First-principles data

Zr2AuB2 in Cmmm was studied in r²SCAN, where its small-sphere absorption in water over the 400–700 nm range equals 16 μm²/μm³ and its small-sphere absorption in water over the 700–1350 nm range equals 7.7 μm²/μm³. CoPt4Cu in P4/mmm, tetragonal was studied in r²SCAN, where its magnitude of the spin contribution to the cobalt magnetic moment in the presence of SOC equals 2.22 Bohr magnetons.